First-principles data

Task: estimate the hybrid DFT (HSE06) result for the (11-20) surface of In2TeSe [R-3m] (4.2 Å film).
Answer: density of states within about 0.2 eV of the Fermi level 0.280 states/eV per atom

Q: What does TASK give for the (110) surface of Rh3Pt [P4/mmm] (5.7 Å film)?
A: The work function is 4.73 eV.

Q: What does DFT-LDA give for the (311) surface of dipalladium silicide [Fm-3m] (11.9 Å film) (remark: doubtful: it includes the strain energy of another functional's geometry)?
A: The surface energy is 1.87 J/m2.

Q: What does hybrid DFT (HSE06) give for the (100) surface of LaRhPdSbAs [P4/nmm] (4.5 Å film)?
A: The theoretical band gap is 0.00 eV.

Task: estimate the hybrid DFT (HSE06) result for HfZrMnSi2 [C2/m].
Answer: density of states within about 0.4 eV of the Fermi level 0.454 states/eV per atom

Q: What does DFT (r2SCAN) give for TiCr2MnO8 [Cm]?
A: The volume is 11.1 Å³/atom.

Task: estimate the DFT (r2SCAN) result for the (010) surface of Ca6S5 [C2/m] (17.9 Å film).
Answer: electron affinity 2.34 eV

Q: What does DFT (PBEsol) give for Hf2Pt2AlSb [I-42d]?
A: The hole mass (harmonic mean over directions) is 0.594 m_e.

Task: estimate the vdW-DF2 result for the In_{Al}^× defect in InAlSe3 [Cmc2_1] (30-atom cell, from the pure elements) (remark: doubtful: it includes the strain energy of another functional's geometry).
Answer: formation energy 1.86 eV

Q: What does DFT (r2SCAN) give for the (010) surface of Cd4HgSe2Te3 [R3m] (4.5 Å film)?
A: The ionization potential is 5.65 eV.

Task: estimate the HISS result for Mn2Co8AlIn5 [P2/m].
Answer: density of states within about 0.4 eV of the Fermi level 0.271 states/eV per atom, spin polarisation near the Fermi level -32.25 % and largest spin moment on one atom 4.180 μB

Q: What does DFT (r2SCAN) give for the He_{i}^× defect in La8SiBi5 [I-4] (28-atom cell)?
A: The density of states within about 0.4 eV of the Fermi level is 0.836 states/eV per atom.

Task: estimate the r2SCAN+D3(BJ)-ATM result for a neutral Ge vacancy in Sr4Zn3Ge [Pmm2] (32-atom cell, from the pure elements).
Answer: formation energy 1.87 eV

Q: What does hybrid DFT (HSE06) give for the (100) surface of YTaAl [P4/nmm] (10.1 Å film)?
A: The theoretical band gap is 0.00 eV.

Task: estimate the hybrid DFT (HSE06) result for O substituting for Cl (2-fold site) in KMnCl3 [I4/mcm] (1 in 24).
Answer: lattice constant a 7.024 Å, lattice constant c 9.983 Å, mean distance from the doped site to its 2 nearest neighbours 1.840 Å and change in volume per atom -2.050 %

Q: What does DFT (r2SCAN) give for the Sn_{Ga} defect in Ga2S2Se [I4_1md] (1 in 12)?
A: The net spin moment of the cell is 1 μB and the largest spin moment on one atom is 0.222 μB.

Q: What does mBEEF give for K2AgNiBr6 [R-3]?
A: The theoretical band gap is 0.00 eV.

Q: What does hybrid DFT (HSE06) give for Ca substituting for Na in Cs2NaYbCl6 [Fm-3m] (1 in 4)?
A: The density of states within about 0.4 eV of the Fermi level is 0.694 states/eV per atom.

Task: estimate the DFT (r2SCAN) result for the Ag_{Ni} defect (site 3 of 3) in Co3Pd2Ni3 [P3m1] (16.7% Ag).
Answer: density of states within about 0.4 eV of the Fermi level 0.997 states/eV per atom, spin polarisation near the Fermi level -70.14 %, net spin moment of the cell 15.97 μB and largest spin moment on one atom 2.011 μB

Task: estimate the hybrid DFT (HSE06) result for Sb4In2Se7SCl2 [P1].
Answer: theoretical band gap 1.52 eV

Task: estimate the hybrid DFT (HSE06) result for the Zn_{Cd}^× defect (site 3 of 4) in Cd4Zn2Se5Te [P3m1] (36-atom cell).
Answer: mean outward shift of the defect site's first shell of neighbours -0.142 Å and largest shift of a host atom 0.204 Å

Q: What does hybrid DFT (HSE06) give for the (101) surface of Ta3IrRh2 [P4/mmm] (11.0 Å film) (remark: doubtful: it includes the strain energy of another functional's geometry)?
A: The surface energy is 2.80 J/m2.

Q: What does DFT (PBEsol) give for the (001) surface of TlZnCl3 [C2/m] (14.6 Å film)?
A: The electron affinity is 2.97 eV.

Task: estimate the hybrid DFT (HSE06) result for the (001) surface of RuBiO4 [P2_1/c] (7.3 Å film) (remark: doubtful).
Answer: theoretical smallest direct gap 0.361 eV

Task: estimate the HSE03 result for BaPbHfNbO6 [F-43m].
Answer: theoretical band gap 0.00 eV

Task: estimate the PET-MAD-S 1.6 (machine-learned potential) result for Sb substituting for Te in Cu3NiTe4 [P-43m] (1 in 16).
Answer: substitution energy 0.68 eV

Q: What does GAM give for the N_{O} defect in SrScPO [Pmc2_1] (1 in 8) (remark: doubtful: it includes the strain energy of another functional's geometry)?
A: The substitution energy is 4.80 eV.

Q: What does DFT (r2SCAN) give for the Se_{Sb} defect (next to 3 Al, 1 In and 2 Sb) in In2AlSb3 [P1] (1 in 18)?
A: The density of states within about 0.4 eV of the Fermi level is 0.357 states/eV per atom.

Q: What does SevenNet-0 (machine-learned potential) give for Zr2TiSiO8 [Pm]?
A: The highest zone-centre vibration of the computed cell is 841.6 cm⁻¹.

Q: What does r2SCAN+rVV10 give for the Sr_{Ra} defect in RaHfO3 [Pm-3m] (1 in 8) (remark: doubtful: it includes the strain energy of another functional's geometry)?
A: The substitution energy is -0.14 eV.

Q: What does DFT (r2SCAN) give for the Pd_{Pt} defect in TiPtCu4 [F-43m] (25% Pd)?
A: The lattice constant a is 6.724 Å, the mean distance from the doped site to its 16 nearest neighbours is 2.821 Å and the change in volume per atom is 0.144 %.

Q: What does DFT (r2SCAN) give for Sr3IrN3 [P6_3/m]?
A: The density of states within about 0.4 eV of the Fermi level is 0.586 states/eV per atom.